DFT results

Calculations on Sc3InB2N6 (space group #38) with r2SCAN-L yield a theoretical VBM–CBM gap of 0.00 eV.
With r²SCAN, we obtain for Cs4Ag2PAs (space group #38) (biaxially strained by -1.6% in the (100) plane) a theoretical VBM–CBM gap of 1.23 eV.
With BEEF-vdW, we obtain for Mn4CuC2As (space group P-6m2) a theoretical VBM–CBM gap of 0.00 eV.
With HSE, we obtain for the Co-Fe-Pt-Ni compound Co4FePtNi12 (space group #2) (+2% strain along [100], no Poisson relaxation) a theoretical VBM–CBM gap of 0.00 eV.